Calculated properties

| Compound | Space group | Method | Crystallographic density D_x [g/cm3] | E_compound − E_competing phases [meV per atom] | Cohesive energy (E_coh) [eV/atom] |
|---|---|---|---|---|---|
| In₅As₃Se₃ | Pmm2 | r²SCAN+rVV10 | 5.39 | 15 | 3.26 |
| Be4PoTe3 | P-43m | r²SCAN+rVV10 | 5.64 | 3 | 3.55 |